DFT (PBEsol) gives the band of the antisymmetric Si-H stretch of SiH3 bonded to Ge (one mode per cell) at the reacting site before the step SiH3* → SiH* + H2(g) (at two bonded surface atoms (Ge-SiH3 and Ge-H)) on Si(110) slab with H atoms on the remaining surface sites (1.3 nm² per periodic cell) a vibrational frequency in the harmonic approximation of 2141 cm⁻¹.